First-principles data

MACE-MPA-0 (machine-learned potential) gives Fe5Ga in C2/m a bulk modulus K of 181 GPa.